Tm2Hg (I4/mmm), (103) surface by r²SCAN+rVV10 => E_surf 1.21 J/m²
rhombohedral B36 Be3 C1 Si9 (R3m) by DFT (r2SCAN) => hydrostatic piezoelectric charge coefficient 0.9 pC/N, minimum principal piezoelectric strain coefficient for a field along the polar axis 0.3 pC/N, maximum shear-mode piezoelectric charge coefficient 1.5 pC/N, max. thickness-shear k² 0.2 %
(213̄1) hexagonal Ba1 Ga2 Rh3 surface (P6/mmm) by DFT (r2SCAN) => vacuum work function 3.54 eV
YCu4Zn8 (I4/mmm), (100) surface by DFT (r2SCAN) => E_surf 1.29 J/m²
(103) tetragonal ordered Mg₀.₂₅Zn₀.₇₅Te surface (I4̄2m) by r²SCAN+rVV10 => E_surf 0.56 J/m²
monoclinic Gd2 Mg1 O6 Pt1 (P2₁/c) by DFT (r2SCAN) => total magnetic moment per atom 0.00 μB/atom
monoclinic Bi1 Ru1 Te1 (P2₁/c) by AMSET without the carriers' screening of phonons (r²SCAN's bands fitted to HSE06's, with spin-orbit coupling) => Fröhlich scattering fraction for electrons in the impurity-free crystal at 600 K 93 %, best-to-worst-axis S²σ ratio at 600 K from AMSET, at the electron concentration that maximizes the best-axis S²σ 1.9, (S²σ)_max along the best-performing axis (n-type, T = 600 K, AMSET) 60.7 μW/(cm K²), electrical conductivity σ calculated with AMSET for 10¹⁹ cm⁻³ electron doping at 600 K 75 S/cm, AMSET-calculated mobility at 600 K for an electron concentration of 10¹⁹ cm⁻³ 47 cm²/Vs
NiHfF6 (Fm-3m) by hybrid DFT (HSE06) (remark: the magnetic order is undecided) => total magnetic moment per atom 0.00 μB/atom